First-principles data

Calculations on B2 RuGa (space group Pm-3m, no. 221) with r2SCAN yield a mean phonon frequency (Ru) of 148 cm-1 and a mean phonon frequency (Ga) of 185 cm-1.
With r2SCAN, we obtain for SrRhRuO<sub>6</sub> (space group P312, no. 149) a mean phonon frequency of 354 cm-1, a Debye temperature of the mean phonon frequency of 679 K, a widest phonon gap of 73 cm-1, a zero point energy of 65.8 meV/atom and an isochoric specific heat at 298 K of 0.443 J/(g K).
Calculations on CuMn<sub>2</sub>CrO<sub>6</sub> (space group P1, no. 1) with r2SCAN+U yield a mean phonon frequency (Cu) of 195 cm-1, a mean phonon frequency (Mn) of 294 cm-1, a mean phonon frequency (Cr) of 322 cm-1 and a mean phonon frequency (O) of 448 cm-1.
With r2SCAN, we obtain for Heusler Co<sub>2</sub>FeSi a mean phonon frequency (Co) of 233 cm-1, a mean phonon frequency (Fe) of 243 cm-1 and a mean phonon frequency (Si) of 315 cm-1.
Calculations on BaCaAg<sub>2</sub>P<sub>2</sub> (space group P-3m1, no. 164) with r2SCAN yield a mean phonon frequency (Ba) of 87 cm-1, a mean phonon frequency (Ca) of 158 cm-1, a mean phonon frequency (Ag) of 95 cm-1 and a mean phonon frequency (P) of 212 cm-1.
With r2SCAN, we obtain for Ag2BeGeS4 (space group I-4) a mean phonon frequency (Ag) of 70 cm-1, a mean phonon frequency (Be) of 461 cm-1, a mean phonon frequency (Ge) of 206 cm-1 and a mean phonon frequency (S) of 263 cm-1.
With r2SCAN, we obtain for zinc gallium sulfide (ZnGa<sub>2</sub>S<sub>4</sub>) (space group P-42m, no. 111) a mean phonon frequency (Zn) of 150 cm-1, a mean phonon frequency (Ga) of 183 cm-1 and a mean phonon frequency (S) of 270 cm-1.
Calculations on Fe7Co (space group Im-3m) with r2SCAN yield a mean phonon frequency (Fe) of 225 cm-1 and a mean phonon frequency (Co) of 223 cm-1.